Computed values

rhombohedral lithium tantalum niobium oxide Li2TaNbO6 (space group R3) by PBEsol (remark: doubtful: the result may have an error that comes from the set-up or the analysis) => mean electron effective mass 1.56 m_e
hexagonal tungsten molybdenum oxide WMoO4 (space group P-6m2) by PBE+D3(BJ) (remark: doubtful) => mean electronic relative permittivity 9.318, long-wavelength refractive index (mean over directions) 3.053
tetragonal Sn2TeS (space group P4/mmm), in the unit cell of Pb2TeS by PBEsol => shear modulus (Hill average) 25.91 GPa, Young's modulus (Hill average) 62.96 GPa, elastic constant C11 71.77 GPa, elastic constant C12 34.98 GPa, elastic constant C13 4.11 GPa, elastic constant C33 101.5 GPa
rhombohedral MnCoC2O6 (space group R-3), biaxial ε∥ = -2.25%, (0001) plane by PET-OMat-S (machine-learned potential) => volume 10 Å³/atom